Calculated properties

Hf3Zr2WN6 in P3m1 by HSE -> N(E) within ~0.4 eV of EF 0.254 states/eV per atom